compound & symmetry & system & method & remark & result \\
\hline
bare Rh(111) & - & Cl atom (bonded to 3 Rh of the surface) of reacted SiMe3Cl (split into C2H6Si (on Rh), CH3 (on Rh) and Cl (on Rh)), coverage 1.01 per nm² & RPBE ΔSCF on r²SCAN+rVV10 geometries & its lab check passed, but had no case like this; other products may be lower & Cl 2p3/2 core-level binding energy relative to E$_{F}$ (calibrated against one experimental peak) 198.63 eV \\
InAl$_{7}$N$_{8}$ & No. 8 & indium-site tungsten, an ordered alloy & DD-RSH-CAM & - & nearest-neighbor W-N distance (charge state 0) 1.98 angstrom; distance of the W atom from the lattice site, charge 0 0.22 angstrom; nearest-neighbor W-N distance (charge state -1) 2.01 angstrom; distance of the W atom from the lattice site, charge -1 0.21 angstrom \\
gas-phase dissociative electron attachment e⁻ + SnMe2I2 → SnMeI2⁻ + CH3 & - & - & B2GP-PLYP-D3(BJ)//ωB97X-D3(BJ) & not checked against measurements & thermochemical onset at 0 K -0.49 eV \\
gas-phase reaction MoOCl4 + HF → MoOFCl3 + HCl & - & - & transition-state theory on ωB97M-V//PBE0-D3(BJ) & not checked against measurements; the barrier from the reactants' complex may be much higher & log10 of the pseudo-first-order rate constant in s⁻¹ at 100 Pa of co-reactant and 200 °C -0.1; log10 of the pseudo-first-order rate constant in s⁻¹ at 100 Pa of co-reactant and 300 °C 0.5; log10 of the pseudo-first-order rate constant in s⁻¹ at 100 Pa of co-reactant and 400 °C 0.8 \\